Simulation summary

| crystal | space group | case | theory | refractive index at 355 nm (for photon energies below the direct gap) | birefringence at 355 nm (if below the direct band gap) |
|---|---|---|---|---|---|
| AsBO3 | Pna21, no. 33 | gap: HSE06, wavelength: 355, thickness: 500 | r2SCAN with independent particles and HSE06's gap, at 355 nm | 1.71 | 0.145 |